Simulation summary

- orthorhombic Rh₄FeY₂B₄ [Fmmm]: r2SCAN meta-GGA zz component of the Y electric-field-gradient tensor in its principal axis system 8.39 ×10²¹ V/m², yttrium electric field gradient (EFG) asymmetry parameter 0.99, zz component of the Fe electric-field-gradient tensor in its principal axis system -2.75 ×10²¹ V/m², iron electric field gradient (EFG) asymmetry parameter 0.77, zz component of the B electric-field-gradient tensor in its principal axis system 0.83 ×10²¹ V/m², boron electric field gradient (EFG) asymmetry parameter 0.95
- monoclinic ZnC₂O₄·2H₂O [C2/c]: r2SCAN+rVV10 zz component of the Zn electric-field-gradient tensor in its principal axis system 3.45 ×10²¹ V/m², zinc electric field gradient (EFG) asymmetry parameter 0.64, size of the Zn NMR quadrupolar coupling CQ 10.2 MHz, highest Zn NQR frequency 2.86 MHz, zz component of the C electric-field-gradient tensor in its principal axis system 3.61 ×10²¹ V/m², carbon electric field gradient (EFG) asymmetry parameter 0.29
- tetragonal HoB₂C₂ [P4/mbm]: r2SCAN meta-GGA zz component of the B electric-field-gradient tensor in its principal axis system 1.43 ×10²¹ V/m², boron electric field gradient (EFG) asymmetry parameter 0.24, size of the B NMR quadrupolar coupling CQ 1.40 MHz, highest B NQR frequency 0.709 MHz, zz component of the C electric-field-gradient tensor in its principal axis system 1.82 ×10²¹ V/m², carbon electric field gradient (EFG) asymmetry parameter 0.19
- monoclinic KCsSiSe₂S [C2/m]: r2SCAN+rVV10 zz component of the Cs electric-field-gradient tensor in its principal axis system 4.64 ×10²¹ V/m², cesium electric field gradient (EFG) asymmetry parameter 0.92, size of the Cs NMR quadrupolar coupling CQ 0.385 MHz, highest Cs NQR frequency 0.075 MHz, zz component of the K electric-field-gradient tensor in its principal axis system 0.83 ×10²¹ V/m², potassium electric field gradient (EFG) asymmetry parameter 0.43
- hexagonal InTi₅ [P6̄2m]: r2SCAN meta-GGA zz component of the In electric-field-gradient tensor in its principal axis system 0.87 ×10²¹ V/m², indium electric field gradient (EFG) asymmetry parameter 0.06, size of the In NMR quadrupolar coupling CQ 16.3 MHz, highest In NQR frequency 2.71 MHz
- monoclinic AgWP₂O₈ [C2/m]: r2SCAN+U zz component of the Ag electric-field-gradient tensor in its principal axis system -16.7 ×10²¹ V/m², silver electric field gradient (EFG) asymmetry parameter 0.10, zz component of the W electric-field-gradient tensor in its principal axis system -28.1 ×10²¹ V/m², tungsten electric field gradient (EFG) asymmetry parameter 0.37, zz component of the P electric-field-gradient tensor in its principal axis system -4.75 ×10²¹ V/m², phosphorus electric field gradient (EFG) asymmetry parameter 0.20
- monoclinic Cu₂Sc₃Y₂ [C2/m]: r2SCAN meta-GGA zz component of the Y electric-field-gradient tensor in its principal axis system -5.16 ×10²¹ V/m², yttrium electric field gradient (EFG) asymmetry parameter 0.23, zz component of the Cu electric-field-gradient tensor in its principal axis system -4.11 ×10²¹ V/m², copper electric field gradient (EFG) asymmetry parameter 0.86, size of the Cu NMR quadrupolar coupling CQ 21.9 MHz, highest Cu NQR frequency 12.2 MHz
- monoclinic Hg₂AgRbBr₆ [C2/c]: r2SCAN+rVV10 zz component of the Rb electric-field-gradient tensor in its principal axis system -3.38 ×10²¹ V/m², rubidium electric field gradient (EFG) asymmetry parameter 0.13, size of the Rb NMR quadrupolar coupling CQ 10.9 MHz, highest Rb NQR frequency 5.48 MHz, zz component of the Ag electric-field-gradient tensor in its principal axis system -8.77 ×10²¹ V/m², silver electric field gradient (EFG) asymmetry parameter 0.10
- orthorhombic BiAg₂GeSe₄ [Pmn2₁]: r2SCAN+rVV10 zz component of the Ge electric-field-gradient tensor in its principal axis system 2.26 ×10²¹ V/m², germanium electric field gradient (EFG) asymmetry parameter 0.07, size of the Ge NMR quadrupolar coupling CQ 10.7 MHz, highest Ge NQR frequency 1.78 MHz
- monoclinic Cu₂Pd₅ [C2/c]: r2SCAN meta-GGA zz component of the Cu electric-field-gradient tensor in its principal axis system -0.60 ×10²¹ V/m², copper electric field gradient (EFG) asymmetry parameter 0.44, size of the Cu NMR quadrupolar coupling CQ 3.18 MHz, highest Cu NQR frequency 1.64 MHz
- monoclinic MnCaGe₂O₇ [C2]: r2SCAN+U zz component of the Ca electric-field-gradient tensor in its principal axis system -5.83 ×10²¹ V/m², calcium electric field gradient (EFG) asymmetry parameter 0.84, size of the Ca NMR quadrupolar coupling CQ 5.76 MHz, highest Ca NQR frequency 1.14 MHz, zz component of the Mn electric-field-gradient tensor in its principal axis system -5.77 ×10²¹ V/m², manganese electric field gradient (EFG) asymmetry parameter 0.02
- hexagonal SnAgTi [P6₃/mmc]: r2SCAN meta-GGA zz component of the Ti electric-field-gradient tensor in its principal axis system -5.39 ×10²¹ V/m², titanium electric field gradient (EFG) asymmetry parameter 0.15, size of the Ti NMR quadrupolar coupling CQ 32.2 MHz, highest Ti NQR frequency 6.88 MHz, zz component of the Ag electric-field-gradient tensor in its principal axis system 1.88 ×10²¹ V/m², silver electric field gradient (EFG) asymmetry parameter 0.24
- TlFeUSe3 [Cmcm]: r2SCAN+rVV10 zz component of the Tl electric-field-gradient tensor in its principal axis system 3.76 ×10²¹ V/m², thallium electric field gradient (EFG) asymmetry parameter 0.16, zz component of the Fe electric-field-gradient tensor in its principal axis system -9.28 ×10²¹ V/m², iron electric field gradient (EFG) asymmetry parameter 0.32
- monoclinic Sn₂Ag₅ [C2/c]: r2SCAN meta-GGA zz component of the Sn electric-field-gradient tensor in its principal axis system -5.30 ×10²¹ V/m², tin electric field gradient (EFG) asymmetry parameter 0.39
- orthorhombic CuPd₄Sc [Cmmm]: r2SCAN meta-GGA zz component of the Sc electric-field-gradient tensor in its principal axis system -0.37 ×10²¹ V/m², scandium electric field gradient (EFG) asymmetry parameter 0.98, size of the Sc NMR quadrupolar coupling CQ 1.98 MHz, highest Sc NQR frequency 0.381 MHz, zz component of the Cu electric-field-gradient tensor in its principal axis system -3.25 ×10²¹ V/m², copper electric field gradient (EFG) asymmetry parameter 0.11
- orthorhombic GaCo₆Ti₅ [Immm]: r2SCAN meta-GGA zz component of the Ga electric-field-gradient tensor in its principal axis system -1.36 ×10²¹ V/m², gallium electric field gradient (EFG) asymmetry parameter 0.45, size of the Ga NMR quadrupolar coupling CQ 5.60 MHz, highest Ga NQR frequency 2.89 MHz
- tetragonal Pt₃Hf₂ [I4/mmm]: r2SCAN meta-GGA zz component of the Hf electric-field-gradient tensor in its principal axis system 3.72 ×10²¹ V/m², hafnium electric field gradient (EFG) asymmetry parameter 0.00, size of the Hf NMR quadrupolar coupling CQ 303 MHz, highest Hf NQR frequency 64.9 MHz
- orthorhombic MnCaOS [Pnma]: r2SCAN meta-GGA zz component of the S electric-field-gradient tensor in its principal axis system -2.05 ×10²¹ V/m², sulfur electric field gradient (EFG) asymmetry parameter 0.07, size of the S NMR quadrupolar coupling CQ 3.44 MHz, highest S NQR frequency 1.72 MHz
- monoclinic Ga₂Au₂Ag₅ [C2/m]: r2SCAN meta-GGA zz component of the Ga electric-field-gradient tensor in its principal axis system 2.00 ×10²¹ V/m², gallium electric field gradient (EFG) asymmetry parameter 0.87, size of the Ga NMR quadrupolar coupling CQ 8.25 MHz, highest Ga NQR frequency 4.62 MHz
- tetragonal GaTl₄I₅ [I4]: r2SCAN+rVV10 zz component of the Tl electric-field-gradient tensor in its principal axis system 1.34 ×10²¹ V/m², thallium electric field gradient (EFG) asymmetry parameter 0.45, zz component of the Ga electric-field-gradient tensor in its principal axis system 1.35 ×10²¹ V/m², gallium electric field gradient (EFG) asymmetry parameter 0.00, size of the Ga NMR quadrupolar coupling CQ 5.59 MHz, highest Ga NQR frequency 2.80 MHz
- monoclinic Ba₂Sc₂B₄O₁₁ [C2/c]: r2SCAN meta-GGA zz component of the Ba electric-field-gradient tensor in its principal axis system -4.91 ×10²¹ V/m², barium electric field gradient (EFG) asymmetry parameter 0.85, size of the Ba NMR quadrupolar coupling CQ 28.0 MHz, highest Ba NQR frequency 15.6 MHz
- CaAgZn [Ima2]: r2SCAN meta-GGA zz component of the Zn electric-field-gradient tensor in its principal axis system -3.65 ×10²¹ V/m², zinc electric field gradient (EFG) asymmetry parameter 0.99, size of the Zn NMR quadrupolar coupling CQ 10.8 MHz, highest Zn NQR frequency 2.85 MHz
- monoclinic InLa₈ [C2/m]: r2SCAN meta-GGA zz component of the In electric-field-gradient tensor in its principal axis system -2.91 ×10²¹ V/m², indium electric field gradient (EFG) asymmetry parameter 0.33, size of the In NMR quadrupolar coupling CQ 54.4 MHz, highest In NQR frequency 8.98 MHz
- orthorhombic RhSc₃N [Cmcm]: r2SCAN meta-GGA zz component of the Rh electric-field-gradient tensor in its principal axis system 3.93 ×10²¹ V/m², rhodium electric field gradient (EFG) asymmetry parameter 0.50, zz component of the N electric-field-gradient tensor in its principal axis system 0.72 ×10²¹ V/m², nitrogen electric field gradient (EFG) asymmetry parameter 1, size of the N NMR quadrupolar coupling CQ 0.354 MHz, highest N NQR frequency 0.354 MHz
- tetragonal Ni₆FeAs [P4/mmm]: r2SCAN meta-GGA zz component of the Fe electric-field-gradient tensor in its principal axis system 1.05 ×10²¹ V/m², iron electric field gradient (EFG) asymmetry parameter 0.00, zz component of the As electric-field-gradient tensor in its principal axis system 3.29 ×10²¹ V/m², arsenic electric field gradient (EFG) asymmetry parameter 0.00, size of the As NMR quadrupolar coupling CQ 24.8 MHz, highest As NQR frequency 12.4 MHz
- Nb2PdGa [P4/mmm]: r2SCAN meta-GGA zz component of the Nb electric-field-gradient tensor in its principal axis system -2.90 ×10²¹ V/m², niobium electric field gradient (EFG) asymmetry parameter 0.86, size of the Nb NMR quadrupolar coupling CQ 22.4 MHz, highest Nb NQR frequency 3.50 MHz, zz component of the Pd electric-field-gradient tensor in its principal axis system -5.76 ×10²¹ V/m², palladium electric field gradient (EFG) asymmetry parameter 0.00
- Na3NpTi2S6 [C2/m]: r2SCAN meta-GGA zz component of the Ti electric-field-gradient tensor in its principal axis system 1.52 ×10²¹ V/m², titanium electric field gradient (EFG) asymmetry parameter 0.54, size of the Ti NMR quadrupolar coupling CQ 9.06 MHz, highest Ti NQR frequency 1.88 MHz
- monoclinic SnAcLiSe₃ [P2₁/m]: r2SCAN+rVV10 zz component of the Sn electric-field-gradient tensor in its principal axis system -8.19 ×10²¹ V/m², tin electric field gradient (EFG) asymmetry parameter 0.07
- orthorhombic lead(II) chloride: r2SCAN+rVV10 zz component of the Pb electric-field-gradient tensor in its principal axis system 4.70 ×10²¹ V/m², lead electric field gradient (EFG) asymmetry parameter 0.09
- hexagonal molybdenum digermanide [P6₂22]: r2SCAN meta-GGA zz component of the Mo electric-field-gradient tensor in its principal axis system -0.32 ×10²¹ V/m², molybdenum electric field gradient (EFG) asymmetry parameter 0.79, size of the Mo NMR quadrupolar coupling CQ 0.170 MHz, highest Mo NQR frequency 0.047 MHz, zz component of the Ge electric-field-gradient tensor in its principal axis system -6.08 ×10²¹ V/m², germanium electric field gradient (EFG) asymmetry parameter 0.86
- Na4CoPoO6 [P2/c]: r2SCAN+U zz component of the Co electric-field-gradient tensor in its principal axis system 10.3 ×10²¹ V/m², cobalt electric field gradient (EFG) asymmetry parameter 0.69, size of the Co NMR quadrupolar coupling CQ 105 MHz, highest Co NQR frequency 21.4 MHz, zz component of the Po electric-field-gradient tensor in its principal axis system -1.22 ×10²¹ V/m², polonium electric field gradient (EFG) asymmetry parameter 0.69
- AuSn2Bi [R3m]: r2SCAN+rVV10 zz component of the Bi electric-field-gradient tensor in its principal axis system 30.6 ×10²¹ V/m², bismuth electric field gradient (EFG) asymmetry parameter 0.00, size of the Bi NMR quadrupolar coupling CQ 312 MHz, highest Bi NQR frequency 52.1 MHz